Simulation summary

crystal & space group & theory & remark & ΔH_mix relative to IrAl (Pm-3m) and RhAl (Pm-3m) [meV/atom] \\
\hline
Ir2RhAl3 & P-3m1 & vdW-DF-cx & doubtful: it includes the strain energy of another functional's geometry & -4.221 \\